{"compound": "C36 Laves phase MgNi2", "method": "r²SCAN", "E_f [eV per atom]": -0.17, "experiment": "formation enthalpy -55.2 kJ/mol"}
{"compound": "nickel orthosilicate spinel", "method": "HSE06", "theoretical bandgap energy [eV]": 4.94}
{"compound": "Ba15 P48 W1", "space_group": "#1", "method": "r²SCAN+rVV10", "magnetization M [μB per atom]": 0.00}
{"compound": "MnTa2Te6", "space_group": "C2/m", "system": "(20-1) surface", "method": "r²SCAN+rVV10", "E_surf [J/m^2]": 0.22}